Within r2SCAN+rVV10, orthorhombic Zn2OSe [Pna21] is found to have a volume of 16.2 Å³/atom.

Zn5Fe18O32 [I-4] was studied in r2SCAN+U, where its density equals 5.07 g/cm³ and its energy above competing phases equals 35 meV/atom.

Pb4Fe3ScO4(BO3)4 [P21/c] was studied in r2SCAN+U+rVV10, where its largest atomic moment equals 3.95 μB, its magnetisation equals 0.16 T and its lead of parallel spins over the best other order equals -25 meV per magnetic atom.

tetragonal LiBeP [P4/nmm] was studied in diffusion Monte Carlo on cohesion (with LDA's fixed nodes), where its cohesive energy by diffusion Monte Carlo equals 3.40 eV per atom.

Within r2SCAN+rVV10, cubic boric oxide [I213] is found to have a net magnetic moment of 0.00 μB/atom.

Ni4RhTaO8 [Immm] was studied in r2SCAN+U, where its largest altermagnetic splitting equals 0.22 eV, its mean altermagnetic splitting equals 0.033 eV and its lead of the best altermagnetic order over the best other equals 22.9 meV per magnetic atom.

The (10-11) surface of Y2Co3Ru [R-3m] was studied in DFT-r2SCAN, where its work function equals 2.76 eV.

monoclinic praseodymium(III) hydride [C2/m] was studied in DFT-HSE06, where its bulk modulus in HSE06 equals 80 GPa, its shear modulus in HSE06 equals 54 GPa and its Young's modulus in HSE06 equals 133 GPa.